DFT results

[r²SCAN] B2PAs [P-4m2], -3.6% uniaxial strain along [100], other dimensions held: elastic strain energy = 20.98 meV per atom, uniaxial stress σ (positive in tension) = -15.18 GPa